Simulation summary

At the PW6B95-D3(BJ)//ωB97X-D3(BJ) level, the gas-phase reaction Si(CH3)3(OCH3) + SiCl(OSiH3)3 → SiCl(CH3)3 + Si(OCH3)(OSiH3)3 (second reactant: a molecular model of a chloride; surface modeled: silica) (remark: not checked against measurements) shows a ΔH of reaction at 298 K of -24.7 kJ/mol.